Computed values

We ran DFT (PBEsol) on Ga5P3Sb2 (R3m) (+1.6% uniaxial strain along [11-20], other dimensions held) and found that its lowest optical phonon at the zone centre (negative if imaginary) is 36.05 cm⁻¹.
We ran r2SCAN meta-GGA on ordered Hg0.75Zn0.25Se (R3m, no. 160) ((11-20) biaxial strain, ε = +2%) and found that its lowest optical phonon at the zone centre (negative if imaginary) is 19.41 cm⁻¹.
We ran PET-OMAD-S (machine-learned potential) on In3Ga5P2As6 (R3m) (+2.4% shear strain between [1-100] and [0001]) and found that its lowest optical phonon at the zone centre (negative if imaginary) is 23.94 cm⁻¹.
When HfZr4S3Se7 (P3m1) is calculated with r2SCAN+D3(BJ), the lowest optical phonon at the zone centre (negative if imaginary) is 13.41 cm⁻¹.
We ran BEEF-vdW on BiIn2LaTe4 (P2/m, no. 10) ((001) biaxial strain, ε = +3.6%) (remark: doubtful: differences from other cells or methods may come from unequal k-meshes, smearings or other settings) and found that its lowest optical phonon at the zone centre (negative if imaginary) is -27.96 cm⁻¹.
We ran r2SCAN meta-GGA on AlAs4In4Sb (R3m, no. 160) and found that its lowest optical phonon at the zone centre (negative if imaginary) is 29.30 cm⁻¹, its mean lattice thermal conductivity at 300 K is 11.57 W/(m K), its lattice thermal conductivity across the c axis at 300 K is 13.23 W/(m K) and its mean lattice thermal conductivity at 300 K with a single isotope of each element is 11.60 W/(m K).
We ran HSE06 hybrid DFT on FePdPt2 (P4/mmm) (+1.5% uniaxial strain along [110]) and found that its lowest optical phonon at the zone centre (negative if imaginary) is 112.9 cm⁻¹.
When lanthanum yttriate (P-6m2, no. 187) is calculated with DFT (PBEsol), the lowest optical phonon at the zone centre (negative if imaginary) is 97.26 cm⁻¹, the mean lattice thermal conductivity at 300 K is 11.38 W/(m K), the lattice thermal conductivity across the c axis at 300 K is 9.326 W/(m K), the lattice thermal conductivity along the c axis at 300 K is 15.50 W/(m K) and the mean lattice thermal conductivity at 300 K with a single isotope of each element is 11.39 W/(m K).